Formula	Case	Method	Remark	Log10 of the uptake rate on H-terminated SiGe over that on SiO2 (150 °C)
Si0.5Ge0.5(100)-(2×1), with one H on each dimer atom versus amorphous SiO2 with 4.1 OH per nm²	initial uptake of tricarbonyl(trimethylenemethane)ruthenium after the inhibitor (dimethylamino)trimethylsilane (100 Pa; a layer with a one-molecule gap in each cell wherever it stays), precursor at 10 Pa	transition-state theory on rev-vdW-DF2//r²SCAN+rVV10 (no better than guessing on published processes)	this method missed its lab check on sticking probabilities; first steps on ideal surfaces, not a film's selectivity; one patch of a glass that a learned potential made; the reference surface relaxed to a lower form; the slab has a lower form; this approach missed its lab check on selectivity; uptake on H-terminated SiGe is rough; uptake on SiO2 is rough	2.7